First-principles data

[derived from HSE06+D3, and from the study of doping limits (r2SCAN, against HSE06's band edges)] Li2CdSnTe4 in I-4, tetragonal: span between the two doping limits = 0.82 eV